Calculated properties

| Formula | Space group | Method | Remark | Result |
|---|---|---|---|---|
| HfVN2 | P4/mmm | MACE-MPA-0 (machine-learned potential) | not the ground state | min. optical phonon freq. at Γ (imag. as negative) 85.51 1/cm |
| MnBaPSb | I4/mmm, no. 139 | SevenNet-0 (machine-learned potential) | without LO-TO splitting | top zone-centre optical mode 258 1/cm |